Calculated properties

r2SCAN+rVV10 run on C16H26N2O7 (space group No. 1) finished: per-atom electron population of the occupied N(2p) states = 3.7, occupied N 2p band center relative to the valence band maximum = -5.33 eV
DFT (r2SCAN) run on Ba3Ga2Si4 (space group No. 12) finished: per-atom electron population of the occupied Si(3p) states = 3.3, DOS-weighted average of E − E_F over occupied Si 3p states = -3.27 eV
DFT (r2SCAN) run on LiScNiPb (space group F-43m) finished: per-atom electron population of the occupied Pb(6p) states = 3.6, occupied Pb 6p band center relative to the valence band maximum = -3.03 eV
DFT (r2SCAN) run on NiInSn3 (space group No. 12) finished: per-atom electron population of the occupied Sn(5s) states = 1.6, DOS-weighted average of E − E_F over occupied Sn 5s states = -6.97 eV, per-atom electron population of the occupied Sn(5p) states = 2.5, DOS-weighted average of E − E_F over occupied Sn 5p states = -3.47 eV
DFT (r2SCAN) run on MnRh6Ga5 (space group No. 65) finished: per-atom electron population of the occupied Ga(4p) states = 2.1, DOS-weighted average of E − E_F over occupied Ga 4p states = -4.65 eV
r2SCAN+rVV10 run on BaGeS3 (space group No. 14) finished: per-atom electron population of the occupied Ba(5p) states = 6.0, occupied Ba 5p band center relative to the valence band maximum = -12.32 eV, per-atom electron population of the occupied Ge(4s) states = 1.2, occupied Ge 4s band center relative to the valence band maximum = -9.88 eV, per-atom electron population of the occupied Ge(4p) states = 2.2, per-atom electron population of the occupied S(3p) states = 4.8
r2SCAN+rVV10 run on rubidium hexabromoantimonate(IV) (space group No. 225) finished: per-atom electron population of the occupied Rb(4p) states = 6.0, DOS-weighted average of E − E_F over occupied Rb 4p states = -10.52 eV, per-atom electron population of the occupied Sb(5s) states = 1.7, DOS-weighted average of E − E_F over occupied Sb 5s states = -9.19 eV, per-atom electron population of the occupied Sb(5p) states = 2.3, per-atom electron population of the occupied Br(4p) states = 5.4
DFT (r2SCAN) run on La3EuZr4O14 (space group No. 166) finished: per-atom electron population of the occupied La(5d) states = 1.1, occupied La 5d band center relative to the valence band maximum = -2.50 eV, per-atom electron population of the occupied La(4f) states = 0.2, occupied La 4f band center relative to the valence band maximum = -1.45 eV, per-atom electron population of the occupied Eu(5d) states = 1.0, occupied Eu 5d band center relative to the valence band maximum = -2.45 eV